Computed values

Cs2CdTiSe4 (C2/c, #15) | DFT-HSE06 | calculated energy band gap 2.32 eV
Li5Zn4 (P-3m1, #164) | DFT-r2SCAN | calculated energy band gap 0.00 eV
Pb2Th5O12 (I4/mmm) | G0W0 with spin-orbit coupling | calculated energy band gap 3.71 eV
SiNCl (Pca2_1, #29) | DFT-HSE06 | calculated energy band gap 7.00 eV